First-principles data

[DFT (r2SCAN)] Pb3ZnSeTe3 in P3m1: calculated minimum vertical band gap = 1.361 eV
[optPBE-vdW] AgInS2 in Ama2 (remark: doubtful: it includes the strain energy of another functional's geometry): energy relative to the ordered Pmn21 structure = -23.18 meV per atom